First-principles data

PBE0-D3(BJ)//ωB97X-D3(BJ) gives the gas-phase dissociative ionization e⁻ + Fe(C4H6)(CO)3 → Fe(CO)3 + 1,3-C4H6⁺ + 2 e⁻ (ligand: butadiene) (remark: not checked against measurements; the double hybrid and the other functionals disagree) a thermochemical threshold E$_{th}$(0 K) of 10.97 eV.
PW6B95-D3(BJ)//ωB97X-D3(BJ) gives the gas-phase insertion Pt(CH3)3Cp + SiH2 → Pt(SiH2CH3)(CH3)2Cp (remark: the same calculation in ωB97M-V missed its lab check on transition metals' reaction enthalpies) a H(products) − H(reactants) at 298 K of -354.6 kJ/mol.
r2SCAN ΔSCF gives an O atom (neighbours In at 2.06 Å (which has 6 O), In at 2.07 Å (5 O), Zn at 2.25 Å (5 O), In at 2.27 Å (6 O)) in amorphous In-Ga-Zn-O (In:Ga:Zn = 5:1:6) (melt-quench model no. 1, without defects) (remark: not checked against measurements; a learned potential made the glass) an oxygen 1s core-level binding energy minus its mean value in the film without defects of -0.47 eV.
r2SCAN+rVV10 predicts that free-standing wz-ZnO(11-20) (bulk space group P6_3mc, thickness of 10 cation layers) (exchange of one O for 2 F on both faces, 1 per face per 29 Å² cell) (remark: not checked against measurements; the k-mesh can miss a band edge) has an IP (average of both sides) of 6.62 eV, an E$_{ea}$ averaged over the two sides of 5.11 eV and a calculated energy band gap (counting any surface states) of 1.51 eV.
r2SCAN gives P42/nmc ZrO$_2$ containing 3.12 cation% Al, 3.12 cation% Sc and compensating vacancies on 1.56% of O sites (no applied stress, one SQS realization with cell contents Zr$_{30}$AlScO$_{63}$) (remark: the same calculation in r2SCAN+rVV10 missed its lab check) an average low-frequency dielectric constant at constant strain of 54.4, a lowest eigenvalue of the clamped static dielectric tensor of 19.7, a middle eigenvalue of the static dielectric tensor at fixed strain of 61.5 and a highest principal static k value at fixed strain of 82.0.
LAK on r2SCAN geometries gives R3m-structured InGaZnO$_4$ with 7.7×10²⁰ Zr atoms per cubic centimeter in place of 6.25% of its Ga atoms (crystalline, Ga and Zn in distinct layers, ordered neutral dopants, lattice constants fixed at pristine r2SCAN values, SOC neglected) (remark: not checked against measurements) an electron Fermi energy referenced to the conduction band edge of 0.942 eV.
r2SCAN with semicore states gives an O atom (bonded to 3 In and 1 Ga at 1.85 to 2.42 Å) in amorphous In-Ga-Zn oxide (In:Ga:Zn = 3:1:2) (defect-free, quenched sample 1) (remark: such values missed their lab check; a learned potential made the glass) a ¹⁷O quadrupole coupling C_Q (eQV_zz/h) of -3.96 MHz.
RPBE on rescaled rev-vdW-DF2 geometries predicts that interstitial hydrogen just below the silicon-terminated (011) surface of IrSi (axes b < a < c, 1.3 H atoms/nm², most stable site 2.15 to 4.3 Å deep) (remark: the same calculation in rev-vdW-DF2 missed its lab check on pure metals) has a ΔE$_{abs}$ for ½ H$_2$(g) → H(abs) (exothermic negative) of 0.72 eV and a relative energy vs. surface H of 1.03 eV.
r2SCAN+rVV10 gives Ir_3 cluster on Si(110):H with each top-layer Si atom bonded to one H (lowest-energy motif found, surface reactions not excluded) (remark: this method missed its lab check; it reacts with the surface, and a lower structure may well be missing) an average adatom–adatom binding energy per atom of the cluster, isolated-adatom reference (positive = attractive) of 1.05 eV, a formation energy per atom relative to the bulk metal of 1.09 eV and a binding energy per atom relative to free atoms (positive = bound) of 6.49 eV.
ωB97M-V with measured sublimation enthalpies predicts that the conversion of gaseous Rh(CH$_2$CHCH$_2$)$_3$ + 29/3 O$_2$ into solid rhodium and the gaseous by-products 9 CO$_2$ + 37/6 H$_2$ + 4/3 H$_2$O (remark: this method missed its lab check) has a ΔH$_r$ at 298 K of -41.99 eV.
ωB97M-V//ωB97X-D3(BJ) gives gaseous SnOI2 (name: diiodooxotin) an O 2p character of the orbital vacated on vertical ionization of 88 %, an I 5p character of the orbital vacated on vertical ionization of 8 % and a r$_{rms}$ (ionized orbital, vertical ionization) of 1.4 angstrom.
ωB97X-D3(BJ) gives the product complex of the gas-phase protolysis Rh(CH2CHCH2)3 + (CH3)3CNH2 → Rh((CH3)3CNH)(CH2CHCH2)2 + CH3CHCH2 (singlet spin state) a S$_{rel}$ (298 K, 1 bar, separated reactants as zero) of -194.0 J/(mol K) and a q$_{Hirshfeld}$ (first reactant fragment) of 0.25 e.
r2SCAN gives diffusion of interstitial nitrogen in iridium in #225 (at the highest-energy saddle point for 3D diffusion, N coordinated by 3 Ir) a minimum N-Ir distance of 1.86 angstrom, a distance from N to the nearest ideal Ir lattice site of 1.62 angstrom and a N jump distance of 1.67 angstrom.
PBE0-D3(BJ)//ωB97X-D3(BJ) predicts that gaseous ZnMe(Me-amd) (name: (N,N'-dimethylacetamidinato)(methyl)zinc) (remark: not checked against measurements) has an IE_v of 7.39 eV and an AIE of 7.19 eV.
scalar-relativistic LDA predicts that the Cu + Mo system (two neutral atoms in free space) (lowest-energy state found, with respect to the isolated atoms) (remark: not checked against measurements) has a potential energy of interaction with the atoms 0.3 Å apart of 7804.7 eV, a potential energy of interaction with the atoms 0.35 Å apart of 5242.9 eV, a potential energy of interaction with the atoms 0.4 Å apart of 3636.1 eV, a potential energy of interaction with the atoms 0.45 Å apart of 2587.8 eV, a potential energy of interaction with the atoms 0.5 Å apart of 1898.1 eV and a potential energy of interaction with the atoms 0.6 Å apart of 1026.7 eV.
LAK on r2SCAN geometries gives a Zn atom (bonded to 4 O; 3.58 Å from the defect) at interstitial H (charge +1; as a hydroxyl; nearest metals Ga at 2.4 Å, In at 2.6 Å, In at 2.7 Å, In at 2.8 Å and In at 3.1 Å) in amorphous In-Ga-Zn-O (In:Ga:Zn = 2:1:3) (remark: such values missed their lab check; a learned potential made the glass) a ⁶⁷Zn quadrupolar coupling constant C_Q of -32.1 MHz.